Crystal, Symmetry, System, Theory, Remark, Result
Hf4AlC2Te, No. 187, -, AM05, -, mean atomic volume 16.6 Å³/atom
ordered KAuSe0.5S0.5, No. 26, -, PET-MAD-S 1.6 (machine-learned potential), -, mean atomic volume 32.2 Å³/atom
NbRh2Hg, No. 139, "(001) in-plane biaxial strain of +2%, no out-of-plane cell relaxation", DFT (r2SCAN), -, electronic density of states near the Fermi level (within about 0.2 eV) 0.424 states/eV per atom; Fermi velocity averaged over the Fermi surface 5.426 10⁵ m/s; strain energy per atom 16.91 meV atom⁻¹; average in-plane stress (tensile positive) 8.086 GPa
NiAs-type BeTe, -, -, WC, -, electronic density of states near the Fermi level (within about 0.2 eV) 0.161 states/eV per atom; Fermi velocity averaged over the Fermi surface 5.744 10⁵ m/s
ordered Mg0.25Cd0.25Zn0.5S, No. 8, (001)-plane biaxial strain: +0.8%, DFT (r2SCAN), -, static dielectric constant ε_0 8.2
Er2BiN2, I4/mmm, -, DFT (r2SCAN), -, electronic density of states near the Fermi level (within about 0.2 eV) 0.597 states/eV per atom; spin polarization near E_F -2.46 %; largest on-site spin moment 2.954 μ_B
MgGa2Ge, P4/mmm, -, hybrid DFT (HSE06), "doubtful: the k-mesh, or the interpolation on it, may be too coarse", electronic density of states near the Fermi level (within about 0.2 eV) 0.329 states/eV per atom; Fermi velocity averaged over the Fermi surface 9.440 10⁵ m/s
HfCuPd3Zn, R3m, -, PET-OMat-S (machine-learned potential), -, enthalpy of formation -0.42 eV atom⁻¹
LiNbOsSn, No. 216, -, WC, -, m_h* (harmonic average over directions) 0.492 m0
IrRuPt2O8, No. 71, -, HSEsol, -, largest on-site spin moment 1.155 μ_B
BeCdO2, No. 122, uniaxially strained by +1% along [100], DFT (r2SCAN), -, mean atomic volume 10.5 Å³/atom
As2SSe2, No. 71, -, rMGGAC, -, electronic density of states near the Fermi level (within about 0.4 eV) 0.282 states/eV per atom